Simulation summary

SnCo$_{2}$BaN$_{2}$ [P2$_{1}$/c] by r2SCAN meta-GGA => heat of formation -0.34 eV/atom
cubic spinel In$_{2}$ZnO$_{4}$ by r2SCAN meta-GGA => heat of formation -1.76 eV/atom
FeTi$_{2}$Zr [Cmcm] by r2SCAN meta-GGA => heat of formation -0.02 eV/atom
Al$_{4}$Pd$_{3}$Fe [R3] by r2SCAN meta-GGA => heat of formation -0.68 eV/atom
AuCuGeSe$_{3}$ [P$\bar{1}$] by r2SCAN+rVV10 => heat of formation -0.16 eV/atom
SnCa$_{4}$O$_{5}$ [C2/m] by r2SCAN meta-GGA => heat of formation -2.82 eV/atom
PtY$_{2}$Se$_{5}$ [P2$_{1}$/m] by r2SCAN+rVV10 => heat of formation -1.47 eV/atom
Cr$_{2}$TaC$_{2}$P [P6$_{3}$/mmc] by GGA-PBEsol => heat of formation -0.40 eV/atom